Computed values

Ga–As bond cleavage in GaCl$_{2}$(H$_{2}$O)-AsH$_{2}$ (a cluster model of GaAs) by HCl in aqueous solution, with 3 extra waters treated explicitly, 1 mol L⁻¹ preassembled etchant, metal first coordinates the incoming group | ωB97M-V/SMD//B3LYP-D4 (remark: this method missed its lab check; includes the metal's uptake of water; the metal may hold too few waters) | electronic energy of the reactant complex relative to the isolated reactants -48.0 kJ/mol | electronic energy ΔE of the first TS (formation of the gallium-chlorine bond) with the isolated reactants as zero -20.1 kJ/mol | ΔE$_{elec}$ of Int1 (incoming non-aqua ligand coordinated to the metal, bond not yet cleaved) relative to infinitely separated reactants -67.2 kJ/mol | electronic energy change from the isolated reactants to transition state 2 (hydrogen transfer) -12.6 kJ/mol | ΔE$_{el}$ of INT2 vs. separated reactants (scissile bond intact, new non-aqua ligand on the metal) -45.1 kJ/mol | relative electronic energy of TS3 (Ga-As scission, separated reactants set to zero) -48.5 kJ/mol
Ge–Cl bond-breaking reaction in the aqueous acid hydrolysis of Ge(OH)$_{3}$-Cl by H$_{3}$O⁺, explicit solvation by 3 further H2O, 1 mol dm⁻³ etchant, by an associative mechanism | ωB97M-V/SMD//B3LYP-D4 (remark: this method missed its lab check; probably too high, as the hydronium must stay beside the bond) | electronic energy of the reactant complex relative to the isolated reactants -39.7 kJ/mol | electronic energy ΔE of the first TS (formation of the germanium-oxygen bond) with the isolated reactants as zero -25.6 kJ/mol | electronic energy of the first intermediate (adduct) relative to the separated reactants -39.2 kJ/mol | electronic energy ΔE of the second TS (transfer of 2 H) measured from the separated reactants -0.5 kJ/mol | electronic energy of the second intermediate (adduct) relative to the isolated reactants -8.2 kJ/mol | relative electronic energy of TS3 (Ge-Cl scission, separated reactants set to zero) 1.4 kJ/mol
Si-Ge bond oxidation in an aqueous medium with H$_{2}$O$_{2}$ as the oxidizing agent (SiGe represented by a Si(SiH$_{3}$)$_{2}$(OH)-GeH$_{3}$ cluster), multistep oxidation in 1 M etchant with 3 extra explicit solvent waters | ωB97M-V/SMD//B3LYP-D4 (remark: this method missed its lab check) | electronic energy of the reactant complex relative to the isolated reactants -36.9 kJ/mol | electronic energy of TS1 (Si–O bond formation and H transfer) relative to the separated reactants 19.1 kJ/mol | electronic energy of the first intermediate (adduct) relative to the separated reactants 16.7 kJ/mol | electronic energy change from the isolated reactants to transition state 2 (hydrogen transfer) 32.1 kJ/mol | electronic energy of the second intermediate (adduct) relative to the isolated reactants 17.0 kJ/mol | electronic energy of the third transition state relative to the separated reactants (Ge-O forms, Si-Ge breaks, O-O breaks and 2 H transfers) 33.9 kJ/mol
peracetic acid (PAA) oxidation of the Si–Si bond of the Si model cluster SiF$_{3}$–Si(SiH$_{3}$)$_{3}$ in aqueous solution, multistep oxidation in 1 M etchant with 3 extra explicit solvent waters | ωB97M-V/SMD//B3LYP-D4 (remark: this method missed its lab check) | electronic energy of the reactant complex relative to the isolated reactants -34.5 kJ/mol | electronic energy of TS1 (Si–O bond formation and H transfer) relative to the separated reactants -21.4 kJ/mol | electronic energy of the adduct intermediate relative to the separated reactants -43.9 kJ/mol | electronic energy of the second transition state relative to the separated reactants (Si-O forms, Si-Si breaks, O-O breaks and H transfer) -15.7 kJ/mol | relative electronic energy of the product complex (separated reactants set to zero) -566.8 kJ/mol
rupture of the silicon–carbon bond of the low-k organosilicate model compound SiF$_{3}$-CH$_{3}$ by HF in an aqueous medium, no further explicit waters, etchant at 1 mol/L, direct path with no adduct | ωB97M-V/SMD//B3LYP-D4 (remark: this method missed its lab check) | electronic energy of the reactant complex relative to the isolated reactants -7.1 kJ/mol | electronic energy of the transition state relative to the separated reactants (Si-F forms, Si-C breaks and H transfer) 139.4 kJ/mol | relative electronic energy of the product complex (separated reactants set to zero) -100.6 kJ/mol
H$_{3}$PO$_{4}$-assisted aqueous-phase reaction Ge(GeH$_{3}$)(OH)$_{2}$-GeH$_{3}$ + H2O (Ge–Ge cleavage, Ge cluster model), 3 extra explicit H2O, [etchant] = 1 M, direct route, no adduct | ωB97M-V/SMD//B3LYP-D4 (remark: this method missed its lab check) | electronic energy of the reactant complex relative to the isolated reactants -56.9 kJ/mol | electronic energy of the first transition state relative to the separated reactants (Ge-O forms, Ge-Ge breaks and H transfer) 80.9 kJ/mol | electronic energy of the reaction intermediate (bond broken, new group bound to the centre) relative to the isolated reactants 75.3 kJ/mol | electronic energy ΔE of the second TS (transfer of 2 H) measured from the separated reactants 93.7 kJ/mol | relative electronic energy of the product complex (separated reactants set to zero) -41.3 kJ/mol
hydrolysis of the Si–C bond in SiF$_{3}$-CH$_{2}$SiH$_{3}$ (a cluster model of SiC or SiCO) by water in aqueous solution, model with 3 extra explicit waters, reacting associatively in pure water | ωB97M-V/SMD//B3LYP-D4 (remark: this method missed its lab check) | electronic energy of the reactant complex relative to the isolated reactants -20.7 kJ/mol | electronic energy ΔE of the first TS (formation of the silicon-oxygen bond) with the isolated reactants as zero -19.2 kJ/mol | electronic energy of the first intermediate (adduct) relative to the separated reactants -23.6 kJ/mol | electronic energy change from the isolated reactants to transition state 2 (hydrogen transfer) -16.1 kJ/mol | electronic energy of the second intermediate (adduct) relative to the isolated reactants -28.2 kJ/mol | relative electronic energy of TS3 (Si–C scission with H transfer, separated reactants = 0) 103.9 kJ/mol
acidic B–O hydrolysis by H$_{3}$O⁺(aq) in borosilicate glass modeled as the B(OH)$_{2}$–OSi(OH)$_{3}$ cluster, 1 further explicit water, etchant at 1 mol/L, associative path | ωB97M-V/SMD//B3LYP-D4 (remark: this method missed its lab check; with so few waters the separated reactants lie too high, so the etchant seems too reactive) | electronic energy of the reactant complex relative to the isolated reactants -36.9 kJ/mol | electronic energy ΔE of the first TS (formation of the boron-oxygen bond) with the isolated reactants as zero -5.4 kJ/mol | electronic energy of the first intermediate (adduct) relative to the separated reactants -10.7 kJ/mol | electronic energy change from the isolated reactants to transition state 2 (hydrogen transfer) 15.4 kJ/mol | electronic energy of the second intermediate (adduct) relative to the isolated reactants 14.6 kJ/mol | relative electronic energy of TS3 (B–O scission with H transfer, separated reactants = 0) 19.5 kJ/mol
the aqueous cleavage of the Si-N bond of Si(NH2)F2-N(SiH3)2 (a cluster model of silicon nitride) by HF2⁻, 3 further explicit waters, etchant at 1 mol/L, associative path | ωB97M-V/SMD//B3LYP-D4 (remark: this method missed its lab check) | electronic energy of the reactant complex relative to the isolated reactants -28.5 kJ/mol | electronic energy ΔE of the first TS (formation of the silicon-fluorine bond) with the isolated reactants as zero -29.4 kJ/mol | electronic energy of the first intermediate (adduct) relative to the separated reactants -79.6 kJ/mol | electronic energy ΔE of the second TS (transfer of 2 H) measured from the separated reactants -64.2 kJ/mol | electronic energy of the second intermediate (adduct) relative to the isolated reactants -107.8 kJ/mol | electronic energy at the third saddle point (forming Si···O bond) with the separated reactants taken as zero -84.1 kJ/mol
hydrolysis of the Si–O bond in Si(OH)$_{3}$-OTi(OH)$_{3}$ (titanium silicate cluster model) by water in aqueous solution, model with 3 extra explicit waters, reacting associatively in pure water | ωB97M-V/SMD//B3LYP-D4 (remark: this method missed its lab check; includes the metal's uptake of water; the metal may hold too few waters; forms with a further bridge, which can be much lower, were left out) | electronic energy of the reactant complex relative to the isolated reactants -64.6 kJ/mol | electronic energy of TS1 (Si–O bond formation and H transfer) relative to the separated reactants -0.9 kJ/mol | electronic energy of the adduct intermediate relative to the separated reactants -1.5 kJ/mol | electronic energy of the second transition state (Si–O bond breaking) with respect to the isolated reactants -4.1 kJ/mol | relative electronic energy of the product complex (separated reactants set to zero) -37.7 kJ/mol
aqueous cleavage of the Si-N bond of Si(SiH3)(NH2)2-NHSiH3 (a cluster model of silicon-rich nitride) by OH⁻, explicit solvation by 3 further H2O, 1 mol dm⁻³ etchant, by an associative mechanism | ωB97M-V/SMD//B3LYP-D4 (remark: this method missed its lab check) | electronic energy of the reactant complex relative to the isolated reactants -35.1 kJ/mol | electronic energy ΔE of the first TS (formation of the silicon-oxygen bond) with the isolated reactants as zero -25.8 kJ/mol | electronic energy of the adduct intermediate relative to the separated reactants -62.1 kJ/mol | ΔE(TS2, Si–N cleavage + H transfer) vs. separated reactants -24.2 kJ/mol | relative electronic energy of the product complex (separated reactants set to zero) -90.2 kJ/mol
aqueous cleavage of the Si-O bond of SiF3-OPO(OH)2 (a cluster model of phosphosilicate glass) by HF with H3O⁺, 3 extra explicit H2O, [preassociated etchant] = 1 M, associative mechanism | ωB97M-V/SMD//B3LYP-D4 (remark: this method missed its lab check) | electronic energy of the reactant complex relative to the isolated reactants -62.5 kJ/mol | electronic energy of TS1 (Si–F bond formation and H transfer) relative to the separated reactants -52.7 kJ/mol | electronic energy of the first intermediate (adduct) relative to the separated reactants -103.8 kJ/mol | E$_{el}$(TS2, Si–O forming) − E$_{el}$(separated reactants) -98.8 kJ/mol | electronic energy of the second intermediate (adduct) relative to the isolated reactants -124.3 kJ/mol | relative electronic energy of TS3 (Si-O scission, separated reactants set to zero) -89.9 kJ/mol
Ge(GeH$_{3}$)$_{3}$-H + HO$_{2}$⁻ reaction (aqueous Ge–H oxidation, Ge cluster model), oxidation by a one-step mechanism, 1 mol dm⁻³ etchant, 3 explicit water molecules added | ωB97M-V/SMD//B3LYP-D4 (remark: this method missed its lab check) | electronic energy of the reactant complex relative to the isolated reactants -29.4 kJ/mol | relative electronic energy of the product complex (separated reactants set to zero) -390.8 kJ/mol
aqueous cleavage of the Si-H bond of Si(SiH3)3-H (a cluster model of silicon) by HO2⁻ (keeping its O-O bond), explicit solvation by 3 further H2O, 1 mol dm⁻³ etchant, by an associative mechanism | ωB97M-V/SMD//B3LYP-D4 (remark: this method missed its lab check) | electronic energy of the reactant complex relative to the isolated reactants -34.1 kJ/mol | electronic energy ΔE of the first TS (formation of the silicon-oxygen bond) with the isolated reactants as zero -26.4 kJ/mol | electronic energy of the adduct intermediate relative to the separated reactants -34.1 kJ/mol | ΔE$_{el}$(TS2, Si–H cleavage + H transfer) vs. separated reactants 36.7 kJ/mol | relative electronic energy of the product complex (separated reactants set to zero) -49.8 kJ/mol
the aqueous cleavage of the Al-O bond of Al(OH)2(H2O)-OSi(OH)3 (a cluster model of a silicate of Al) by H3PO4, 3 further explicit waters, etchant at 1 mol/L, a path on which the metal first binds the new group | ωB97M-V/SMD//B3LYP-D4 (remark: this method missed its lab check; includes the metal's uptake of water; the metal may hold too few waters; forms with a further bridge, which can be much lower, were left out) | electronic energy of the reactant complex relative to the isolated reactants -99.5 kJ/mol | electronic energy ΔE of the first TS (formation of the aluminum-oxygen bond) with the isolated reactants as zero -72.6 kJ/mol | ΔE$_{elec}$ of Int1 (incoming non-aqua ligand coordinated to the metal, bond not yet cleaved) relative to infinitely separated reactants -86.2 kJ/mol | electronic energy ΔE of the second TS (transfer of 2 H) measured from the separated reactants -75.2 kJ/mol | ΔE$_{el}$ of INT2 vs. separated reactants (scissile bond intact, new non-aqua ligand on the metal) -130.8 kJ/mol | ΔE(TS3) vs. separated reactants (2 H transfers) -81.0 kJ/mol
wet-etch step in which aqueous OH⁻ breaks the Nb-O bond of the Nb2O5 cluster model NbO(OH)2-ONbO(OH)2, 3 extra explicit H2O, [etchant] = 1 M, hydrolysis pathway | ωB97M-V/SMD//B3LYP-D4 (remark: this method missed its lab check; includes the metal's uptake of water; the metal may hold too few waters; forms with a further bridge, which can be much lower, were left out) | electronic energy of the reactant complex relative to the isolated reactants -175.7 kJ/mol | transition-state electronic energy for Nb–O bond cleavage relative to separated reactants -114.3 kJ/mol | relative electronic energy of the product complex (separated reactants set to zero) -115.6 kJ/mol
aqueous cleavage of the Si-Si bond of SiH(OSiH3)(SiH3)-SiH3 (a cluster model of silicon's native oxide) by water, model with 3 extra explicit waters, reacting associatively in pure water | ωB97M-V/SMD//B3LYP-D4 (remark: this method missed its lab check) | electronic energy of the reactant complex relative to the isolated reactants -21.5 kJ/mol | electronic energy ΔE of the first TS (formation of the silicon-oxygen bond) with the isolated reactants as zero 36.9 kJ/mol | electronic energy of the first intermediate (adduct) relative to the separated reactants 30.5 kJ/mol | electronic energy change from the isolated reactants to transition state 2 (hydrogen transfer) 38.3 kJ/mol | electronic energy of the second intermediate (adduct) relative to the isolated reactants 37.8 kJ/mol | electronic energy of the third transition state relative to the separated reactants (Si-Si breaks and 2 H transfers) 62.5 kJ/mol
cleavage of the Ge–Ge bond in GeH(OH)$_{2}$-GeH$_{3}$ (Ge cluster model) by F⁻ in aqueous solution, explicit solvation by 3 further H2O, 1 mol dm⁻³ etchant, by an associative mechanism | ωB97M-V/SMD//B3LYP-D4 (remark: this method missed its lab check) | electronic energy of the reactant complex relative to the isolated reactants -47.6 kJ/mol | electronic energy ΔE of the first TS (formation of the germanium-fluorine bond) with the isolated reactants as zero -28.4 kJ/mol | electronic energy of the first intermediate (adduct) relative to the separated reactants -33.5 kJ/mol | relative electronic energy of TS2 (Ge–Ge scission, separated reactants = 0) 41.8 kJ/mol | ΔE$_{elec}$ of INT2 (bond broken, new group on the center) vs. separated reactants 39.2 kJ/mol | electronic energy at the third saddle point (forming Ge···O bond) with the separated reactants taken as zero 50.0 kJ/mol
aqueous reaction of HCl with Si(NH$_{2}$)$_{2}$F–NHSiH$_{3}$ (a molecular model of silicon nitride) to cleave the Si–N linkage, 3 extra explicit H2O, [preassociated etchant] = 1 M, associative mechanism | ωB97M-V/SMD//B3LYP-D4 (remark: this method missed its lab check) | electronic energy of the reactant complex relative to the isolated reactants -73.0 kJ/mol | electronic energy ΔE of the first TS (formation of the silicon-oxygen bond) with the isolated reactants as zero -61.5 kJ/mol | electronic energy of the first intermediate (adduct) relative to the separated reactants -97.7 kJ/mol | electronic energy change from the isolated reactants to transition state 2 (hydrogen transfer) -67.3 kJ/mol | electronic energy of the second intermediate (adduct) relative to the isolated reactants -101.2 kJ/mol | E$_{elec}$(TS3, H transfer) − ΣE_elec(isolated reactants) -92.7 kJ/mol
Si-C bond breaking in the Si(OH)$_{3}$-CH$_{2}$SiH$_{3}$ model cluster for SiC or SiCO (etch species: HF$_{2}$⁻, solvent: water), explicit solvation by 2 further H2O, 1 mol dm⁻³ etchant, by an associative mechanism | ωB97M-V/SMD//B3LYP-D4 (remark: this method missed its lab check) | electronic energy of the reactant complex relative to the isolated reactants -50.6 kJ/mol | electronic energy ΔE of the first TS (formation of the silicon-fluorine bond) with the isolated reactants as zero -6.0 kJ/mol | electronic energy of the adduct intermediate relative to the separated reactants -27.8 kJ/mol | ΔE(TS2, Si–C cleavage + H transfer) vs. separated reactants 94.5 kJ/mol | relative electronic energy of the product complex (separated reactants set to zero) -136.1 kJ/mol
the aqueous cleavage of the Si-Si bond of SiH2(SiH3)-SiH3 (a cluster model of silicon) by HCl, 3 further explicit waters, etchant at 1 mol/L, its parts already together, direct path with no adduct | ωB97M-V/SMD//B3LYP-D4 (remark: this method missed its lab check) | electronic energy of the reactant complex relative to the isolated reactants -19.9 kJ/mol | electronic energy of the transition state relative to the separated reactants (Si-Cl forms, Si-Si breaks and H transfer) 97.7 kJ/mol | relative electronic energy of the product complex (separated reactants set to zero) -70.4 kJ/mol
wet-etch step in which aqueous Cl⁻ breaks the Ta-O bond of the Ta$_{2}$O$_{5}$ cluster model TaO(OH)$_{2}$-OTaO(OH)$_{2}$, 3 extra explicit H2O, [etchant] = 1 M, incoming ligand coordinates to the metal first | ωB97M-V/SMD//B3LYP-D4 (remark: this method missed its lab check; includes the metal's uptake of water; the metal may hold too few waters; forms with a further bridge, which can be much lower, were left out) | electronic energy of the reactant complex relative to the isolated reactants -148.7 kJ/mol | electronic energy ΔE of the first TS (formation of the tantalum-chlorine bond) with the isolated reactants as zero -117.6 kJ/mol | electronic energy ΔE of the intact-bond intermediate with a new non-aqua ligand on the metal, measured from the isolated reactants -138.8 kJ/mol | electronic energy of the second transition state (Ta–O bond breaking) with respect to the isolated reactants -94.3 kJ/mol | relative electronic energy of the product complex (separated reactants set to zero) -100.7 kJ/mol
Ge–H bond rupture in aqueous medium with F⁻ as the etching species (SiGe represented by the cluster GeH$_{2}$(SiH$_{3}$)–H), 3 extra explicit H2O, [etchant] = 1 M, direct route, no adduct | ωB97M-V/SMD//B3LYP-D4 (remark: this method missed its lab check) | electronic energy of the reactant complex relative to the isolated reactants -19.1 kJ/mol | electronic energy of the transition state relative to the separated reactants (Ge-F forms, Ge-H breaks and H transfer) 121.0 kJ/mol | relative electronic energy of the product complex (separated reactants set to zero) 15.3 kJ/mol
H$_{3}$PO$_{4}$-assisted hydrolysis of the Si–Si bond in the silicon cluster model SiH(SiH$_{3}$)$_{2}$-SiH$_{3}$ in aqueous solution, explicit solvation by 3 further H2O, 1 mol dm⁻³ etchant, by an associative mechanism | ωB97M-V/SMD//B3LYP-D4 (remark: this method missed its lab check) | electronic energy of the reactant complex relative to the isolated reactants -29.9 kJ/mol | E$_{el}$(TS1) − E$_{el}$(separated reactants) for Si–O bond formation with 2 H transfers 86.0 kJ/mol | electronic energy of the adduct intermediate relative to the separated reactants 84.4 kJ/mol | electronic energy of the second transition state relative to the separated reactants (Si-Si breaks and H transfer) 107.2 kJ/mol | relative electronic energy of the product complex (separated reactants set to zero) -76.1 kJ/mol
OH⁻ attack with Si–N bond breaking at the SiF$_{2}$-NH site of a SiF$_{2}$NH(SiH$_{2}$NH)$_{2}$ ring cluster representing silicon nitride in aqueous medium, explicit solvation by 3 further H2O, 1 mol dm⁻³ etchant, by an associative mechanism | ωB97M-V/SMD//B3LYP-D4 (remark: this method missed its lab check) | electronic energy of the reactant complex relative to the isolated reactants -43.6 kJ/mol | electronic energy ΔE of the first TS (formation of the silicon-oxygen bond) with the isolated reactants as zero -16.4 kJ/mol | electronic energy of the first intermediate (adduct) relative to the separated reactants -118.1 kJ/mol | electronic energy change from the isolated reactants to transition state 2 (hydrogen transfer) -60.5 kJ/mol | electronic energy of the second intermediate (adduct) relative to the isolated reactants -74.5 kJ/mol | relative electronic energy of TS3 (Si–N scission with H transfer, separated reactants = 0) -66.9 kJ/mol
the aqueous cleavage of the Sn-N bond of Sn(OH)3-NHSn(OH)3 (a cluster model of the oxidised surface of a nitride of Sn) by HF2⁻, 3 further explicit waters, etchant at 1 mol/L, a path on which the metal first binds the new group | ωB97M-V/SMD//B3LYP-D4 (remark: this method missed its lab check; includes the metal's uptake of water; the metal may hold too few waters; forms with a further bridge, which can be much lower, were left out) | electronic energy of the reactant complex relative to the isolated reactants -184.5 kJ/mol | electronic energy of TS1 (Sn–F bond formation and H transfer) relative to the separated reactants -187.3 kJ/mol | ΔE$_{elec}$ of Int1 (incoming non-aqua ligand coordinated to the metal, bond not yet cleaved) relative to infinitely separated reactants -224.7 kJ/mol | electronic energy of the second transition state relative to the separated reactants (Sn-F forms and H transfer) -167.6 kJ/mol | ΔE$_{el}$ of INT2 vs. separated reactants (scissile bond intact, new non-aqua ligand on the metal) -237.3 kJ/mol | relative electronic energy of TS3 (Sn-N scission, separated reactants set to zero) -174.8 kJ/mol
aqueous Si–N cleavage of the Si(NH$_{2}$)$_{2}$F-NHSiH$_{3}$ cluster model of SiN_x with water as the reactant and H$_{3}$PO$_{4}$ as the promoter, explicit solvation by 3 further H2O, 1 mol dm⁻³ etchant, by an associative mechanism | ωB97M-V/SMD//B3LYP-D4 (remark: this method missed its lab check) | electronic energy of the reactant complex relative to the isolated reactants -55.6 kJ/mol | electronic energy ΔE of the first TS (formation of the silicon-oxygen bond) with the isolated reactants as zero -57.6 kJ/mol | electronic energy of the first intermediate (adduct) relative to the separated reactants -98.0 kJ/mol | electronic energy ΔE of the second TS (transfer of 2 H) measured from the separated reactants -77.3 kJ/mol | electronic energy of the second intermediate (adduct) relative to the isolated reactants -142.1 kJ/mol | electronic energy at the third saddle point (forming Si···O bond) with the separated reactants taken as zero -113.6 kJ/mol
Si-Ge bond oxidation in an aqueous medium with H$_{2}$SO$_{5}$ as the oxidizing agent (SiGe represented by a Si(GeH$_{3}$)(OH)$_{2}$-GeH$_{3}$ cluster), 3 additional explicit water molecules, 1 M preassociated etchant, single-step oxidation | ωB97M-V/SMD//B3LYP-D4 (remark: this method missed its lab check) | electronic energy of the reactant complex relative to the isolated reactants -49.2 kJ/mol | relative electronic energy of the product complex (separated reactants set to zero) -537.3 kJ/mol
reaction [B(OH)F$_{2}$–F]⁻(aq) + H2O (B–F bond scission), 3 further explicit waters, in pure water, dissociative path | ωB97M-V/SMD//B3LYP-D4 (remark: this method missed its lab check) | electronic energy of the reactant complex relative to the isolated reactants -28.9 kJ/mol | electronic energy of the intermediate relative to the separated reactants (with the bond broken and nothing in its place) 44.8 kJ/mol | relative electronic energy of the product complex (separated reactants set to zero) -3.8 kJ/mol
silicon–hydrogen bond hydrolysis by liquid water for silicon modeled as a SiH(SiH$_{3}$)$_{2}$-H cluster, 1 further explicit water, in pure water, direct path with no adduct | ωB97M-V/SMD//B3LYP-D4 (remark: this method missed its lab check) | electronic energy of the reactant complex relative to the isolated reactants -14.3 kJ/mol | electronic energy of the transition state relative to the separated reactants (Si-O forms, Si-H breaks and 2 H transfers) 126.5 kJ/mol | relative electronic energy of the product complex (separated reactants set to zero) -42.2 kJ/mol
aqueous cleavage of the Ti-N bond of Ti(NH2)3-NHTi(NH2)3 (a cluster model of a nitrogen-rich nitride of Ti) by OH⁻, 3 extra explicit H2O, [etchant] = 1 M, hydrolysis pathway | ωB97M-V/SMD//B3LYP-D4 (remark: this method missed its lab check; includes the metal's uptake of water; the metal may hold too few waters; forms with a further bridge, which can be much lower, were left out) | electronic energy of the reactant complex relative to the isolated reactants -428.0 kJ/mol | transition-state electronic energy for Ti–N bond cleavage relative to separated reactants -400.9 kJ/mol | relative electronic energy of the product complex (separated reactants set to zero) -415.7 kJ/mol
aqueous cleavage of the Si-Si bond of Si(SiH3)(NH2)(OH)-SiH3 (a cluster model of silicon with nitrogen) by water, model with 3 extra explicit waters, reacting associatively in pure water | ωB97M-V/SMD//B3LYP-D4 (remark: this method missed its lab check) | electronic energy of the reactant complex relative to the isolated reactants -33.5 kJ/mol | E$_{el}$(TS1) − E$_{el}$(separated reactants) for Si–O bond formation with 2 H transfers 19.1 kJ/mol | electronic energy of the adduct intermediate relative to the separated reactants -56.2 kJ/mol | electronic energy of the second transition state relative to the separated reactants (Si-Si breaks and H transfer) -7.3 kJ/mol | relative electronic energy of the product complex (separated reactants set to zero) -161.5 kJ/mol